Computed values

At the r²SCAN+SOC level, a (11-20)-cut slab of BPTa2 (thickness: approx. 8 Å, indexing: ordered cell, substitution: C for outermost B) shows a N(E) within ~0.2 eV of EF of 0.480 states/eV per atom.
At the HSE06 level, a two-dimensional structure of S4SnZr in P2/m, No. 10 (layer count 1) shows a computed Eg of 1.12 eV.